First-principles data

r²SCAN+rVV10 predicts that Sr$_{3}$GeH$_{2}$ (#63) has a mean electron mass of 0.28 m_e. r²SCAN+rVV10 predicts that C$_{10}$H$_{11}$BrO$_{2}$ (#4) has a mean electron mass of 5.10 m_e. r²SCAN+rVV10 predicts that AlCrSe$_{3}$ (#11) has a mean electron mass of 3.50 m_e. r²SCAN+rVV10 gives Cs$_{2}$CrSe$_{2}$S (#15) a mean electron mass of 2.50 m_e.